First-principles data

formula  symmetry  case  theory  remark  electron work function [eV]
TaMoS3Se  Cm  two-dimensional crystal, 1 layer  DFT (LDA)  doubtful  5.88